DFT results

| formula | space group | system | method | remark | result |
|---|---|---|---|---|---|
| NiCuAl | P3m1 | (11-20) surface, 4.0 Å film | PBEsol | - | mean distance to the nearest neighbour 2.385 Å; distance between the film's outermost nuclei 2.939 Å; shortest distance between two atoms 2.320 Å |
| InGaAl2O6 | R3 | - | r2SCAN | doubtful | hole mass (harmonic mean over directions) 1.922 m_e |
| RuAl2 | I4/mmm | (110) surface, 4.4 Å film | HSE06 | - | work function 4.44 eV |
| rhombohedral Si<sub>2</sub>GeSn | No. 160 | (11-20) slab, H-capped slab of thickness 6.1 Å | PBEsol | - | surface energy relative to the bulk and H2 molecules 0.180 J/m² |
| cubic Hf<sub>4</sub>Co<sub>7</sub>Ge<sub>6</sub> | No. 229 | neutral point defect Hf<sub>Co</sub> (6-fold site), 34-atom supercell, referenced to the pure elements | PBEsol | doubtful | formation energy 1.52 eV |
| trigonal In<sub>2</sub>Al<sub>4</sub>NAs<sub>5</sub> | No. 156 | neutral point defect V<sub>As</sub> (site 2 of 5), 36-atom supercell, referenced to the pure elements | r2SCAN | doubtful: it includes the strain energy of another functional's geometry | formation energy 4.30 eV |
| trigonal lanthanum yttrium oxide (LaYO<sub>3</sub>) | No. 164 | (11-20) slab, slab thickness = 5.6 Å | r2SCAN+D3(BJ)-ATM | - | ionization potential 3.96 eV |
| ScInNb2S4Se4 | Cm | - | PET-OMAD-S (machine-learned potential) | doubtful: it includes the strain energy of another functional's geometry | energy of mixing from InNbS2Se2 and ScNbS2Se2 in the Pm structure 9.745 meV/atom |
| monoclinic TiV<sub>3</sub>O<sub>8</sub> | No. 12 | - | PBE | - | density of states within about 0.4 eV of the Fermi level 0.479 states/eV per atom; spin polarisation near the Fermi level 89.90 %; largest spin moment on one atom 0.983 μB |
| Ca2CuO3 | Immm | (001) surface, 18.1 Å film | LDA | doubtful | density of states within about 0.2 eV of the Fermi level 0.108 states/eV per atom |
| Zr<sub>4</sub>N<sub>4</sub>Cl<sub>3</sub>Br | - | neutral point defect V<sub>Cl</sub> (site 1 of 2) in a sheet, 36-atom supercell | r2SCAN+D3(BJ) | - | ionization potential 4.62 eV |
| tetragonal Nb<sub>2</sub>WCrN<sub>2</sub> | No. 99 | (110) slab, slab thickness = 4.3 Å | optB88-vdW | doubtful: it includes the strain energy of another functional's geometry | surface energy 2.45 J/m² |
| RuPtGeSi | P21 | (001) surface, 9.9 Å film | r2SCAN | - | surface energy 1.61 J/m² |
| NaAlGe | P4/nmm | (100) surface, 4.2 Å film | PBE | - | ionization potential 3.14 eV |
| orthorhombic HInO<sub>2</sub> | No. 31 | (100) slab, slab thickness = 9.9 Å | PBE | - | ionization potential 6.47 eV |
| trigonal PbGeCSi | No. 156 | point defect Sb<sub>Ge</sub>, Sb doping level: 25% | PBEsol | - | density of states within about 0.4 eV of the Fermi level 0.248 states/eV per atom |